First-principles data

| Compound | Symmetry | System | Method | Result |
|---|---|---|---|---|
| LiCaBN2 | I-4m2 | - | sX-LDA | calculated direct band gap 3.149 eV |
| NiAs-type niobium monosulfide | P63/mmc, No. 194 | under biaxial strain of -3% in the (10-10) plane | LDA | lowest optical-branch frequency at the BZ center (negative for an imaginary mode) 160.8 cm⁻¹ |
| orthorhombic Sn3InAgAu | Pmm2, No. 25 | - | HSE06 | N(E) within ~0.4 eV of E_F 0.359 states/eV per atom; energy relative to the composition-weighted average of AuAgIn4 and AuAgSn4 in their P4/mmm forms -2.233 meV per atom |
| cubic barium aluminum tantalate | Fm-3m, No. 225 | - | SCAN+rVV10 | E_form -3.42 eV/atom |